First-principles data

Q: What does DFT (PBEsol) give for SrPbTi₂O₆ (space group #121) (remark: doubtful)?
A: The hole eff. mass (directional harmonic avg.) is 1.038 m_0.

Task: estimate the PET-OMat-S (machine-learned potential) result for WPdGe (space group #189).
Answer: K_0 198 GPa

Q: What does DFT (PBEsol) give for Bi substituting for Si (next to 4 Si) in SnSi3 (space group R3m) (8.33% Bi)?
A: The lattice parameter a is 4.126 angstrom, the unit-cell parameter c is 19.89 angstrom, the avg. dopant–NN distance (4 neighbors) is 2.708 angstrom and the change in cell volume per atom is 4.787 %.

Task: estimate the DFT (PBEsol) result for a Cl atom occupying an O lattice site (Cl_{O}) in normal spinel Mg₂TiO₄ (space group #227) (12.5% Cl).
Answer: lattice parameter a 8.617 angstrom, mean distance between the dopant and the closest atom 2.420 angstrom and change in cell volume per atom 8.726 %

Task: estimate the TPSS result for a sheet of MgCl2 (space group Pmma) (1 layer).
Answer: hole eff. mass (directional harmonic avg.) 1.047 m_0

Task: estimate the PET-OMat-S (machine-learned potential) result for Li₄SeS₃ (space group #156).
Answer: maximum phonon frequency at Γ (simulation cell) 427.3 cm⁻¹ and energy of mixing ΔE_mix (reference states: LiS and LiSe, both in space group P63/mmc) 8.673 meV/atom

Task: estimate the LAK result for PbSbAsO6 (space group P312).
Answer: average electron effective mass 0.39 m_0

Q: What does DFT (r2SCAN) give for a two-dimensional crystal of Sn₃S₂Se₄?
A: The lattice parameter a is 3.785 angstrom, the length of lattice vector b is 19.62 angstrom, the avg. NN distance r_NN is 2.646 angstrom, the z_max − z_min of the atomic positions is 3.203 angstrom and the average bond length from S to its 3 closest atoms is 2.591 angstrom.

Q: What does DFT (PBEsol) give for LaPtGa (space group #189)?
A: The volume is 21.0 Å³ per atom.

Q: What does PBE+rVV10L give for a (100) film of SnSi (about 11 Å thick, with Al for the outermost Si) (remark: doubtful)?
A: The mean density of states in a window of roughly ±0.2 eV centred on E_F is 0.485 states/eV per atom.

Task: estimate the DFT (PBEsol) result for Cu₆PtNi (space group #187).
Answer: mean density of states in a window of roughly ±0.4 eV centred on E_F 0.583 states/eV per atom

Q: What does DFT (PBE) give for Ta₂N (space group #164)?
A: The lattice parameter a is 3.104 angstrom, the unit-cell parameter c is 4.881 angstrom, the ρ_calc is 15.32 g cm⁻³, the avg. NN distance r_NN is 2.180 angstrom and the minimum interatomic distance is 2.180 angstrom.
Experiment gives Ta2N (P-3m1) a = 3.048, c = 4.918 Å (Mo2C type, pseudohexagonal). Experiment gives Ta2N (hexagonal) a density of 15.86 g/cm³.